First-principles data

[HSE06] α-NaFeO2-type HfSrN2: magnetic moment per atom = 0.00 μB per atom
[r2SCAN] GaAcH [Cmcm, #63]: magnetic moment per atom = 0.00 μB per atom